Calculated properties

Compound, Symmetry, Case, Method, Strain energy E_s [meV/atom], Average in-plane stress (tensile positive) [GPa]
AlIn3Br12, C2, "+2.4% biaxial strain in the (100) plane, other dimensions held", PET-MAD-S 1.6+D3(BJ) (machine-learned potential), 5.971, 1.260